Calculated properties

crystal & symmetry & method & energy of formation [eV per atom] & experimental value \\
\hline
SiC & Pbam & HSEsol & -0.25 & SiC (phase not stated): formation enthalpy -65.3 kJ/mol (298 K, marked uncertain) \\
Cu3Au3Ta2Se8 & R3m, #160 & HSE06 & -0.50 & - \\